Calculated properties

According to r2SCAN, a nickel atom occupying a germanium lattice site in Fe3Ge in Pm-3m, #221 (1 in 8) has a unit-cell parameter a of 3.643 angstrom, an average distance from the dopant site to its 12 nearest neighbors of 2.562 angstrom and an atomic volume change ΔΩ/Ω_0 of -1.871 %.
At the r2SCAN level, a mercury atom occupying a cadmium lattice site (site 1 of 2) in Cd3ZnTe4 in I-42m, #121 (1 in 12) shows a unit-cell parameter a of 6.451 angstrom, a c-axis lattice parameter of 12.86 angstrom, an average distance from the dopant site to its 4 nearest neighbors of 2.856 angstrom and an atomic volume change ΔΩ/Ω_0 of 0.056 %.
At the HSE06 level, Rh3Ni in I4/mmm, #139 (remark: doubtful: it includes the strain energy of another functional's geometry) shows a formation enthalpy of -0.06 eV/atom.
According to PBEsol, the (100) TeSe5 surface in C2, #5 (21.1 Å film) has a surface energy of 0.36 J m-2.